Computed values

Q: What does r2SCAN give for Mg on Mo's site at the coherent twin boundary on (112) in Mo (Im-3m) (remark: not checked against measurements)?
A: The segregation energy (on the site nearest the fault plane, negative if bound) is 0.020 eV and the segregation energy (on the lowest site near the fault, negative if bound) is -0.022 eV.

Task: estimate the HSE06 result for a vacancy of Zn next to interstitial H in InGaZnO4 (P2/m) (Ga and Zn ordered in rows, charge 0, spin 1/2, about C1 symmetry, nucleus: H with 1 O at 0.98 Å, part of the defect, 2.29 Å from the atom with the most spin) (remark: this charge is never the stable one).
Answer: isotropic ¹H hyperfine coupling a 0.08 MHz, axial ¹H hyperfine coupling b (A∥ = a + 2b) 5.04 MHz and net spin on the atom (in its Voronoi cell) -0.001 electrons

Task: estimate the r2SCAN result for Ga substituting for Ti (GaTi) in C54 titanium disilicide (remark: not checked against measurements).
Answer: lowest principal value of the elastic dipole (positive if it expands the crystal) -1.0 eV, middle principal value of the elastic dipole (positive if it expands the crystal) 3.7 eV and highest principal value of the elastic dipole (positive if it expands the crystal) 6.7 eV

Task: estimate the transition-state theory on r²SCAN+rVV10 result for a single Au adatom on Ir(111) (remark: this method missed its lab check on barriers).
Answer: rate per path of hopping in the easiest direction (25 °C) 1.5e+09 s⁻¹, rate per path of hopping in the easiest direction (100 °C) 5.9e+09 s⁻¹ and rate per path of hopping in the easiest direction (250 °C) 2.7e+10 s⁻¹

Q: What does B2GP-PLYP-D3(BJ)//ωB97X-D3(BJ) give for the gas-phase dissociation GaMe2(SH) → GaMe(SH) + CH3 (remark: not checked against measurements)?
A: The bond dissociation energy at 0 K is 3.14 eV.

Task: estimate the PBEsol result for the band of the antisymmetric Si-O stretch of O bonded to two Si (the lower in wavenumber of 2 such; one mode per cell) at the reacting site after the step O-H* + O-SiH3* → (O)2SiH2* + H2 (earlier: SiH3(NiPr2) binds at O-H and loses NiPr2 as HNiPr2) on OH-terminated amorphous SiO2 (4.1 OH nm⁻²) (1.5 nm² cell) (remark: not checked against measurements; one small patch, and a learned potential made the glass; the product may have lower forms).
Answer: infrared intensity (per cell, field normal to the surface) 38 km/mol

Task: estimate the r²SCAN+rVV10 result for the reaction H2 → H* + H* on disordered RuO2 layer on Ru(0001), with 3.8 OH per nm² (a model of ruthenium's native oxide) (1.57 nm² cell) (remark: one patch of a glass that a learned potential made).
Answer: H-O distance at the transition state (a bond that the reaction forms) 1.46 Å, H-H distance at the transition state (a bond that the reaction breaks) 0.89 Å and lower bound on the transition state's imaginary frequency 667 cm-1

Task: estimate the rev-vdW-DF2//r²SCAN+rVV10 result for the reaction Br* + H* → HBr(g) (recombinative desorption) at the two atoms of one dimer (Si-Br and Si-H) on otherwise clean Si(001)-2×1 (2.36 nm² cell) (remark: r2SCAN+rVV10 missed its lab check on barriers; a lower path may exist; no saddle was found).
Answer: activation barrier 2.73 eV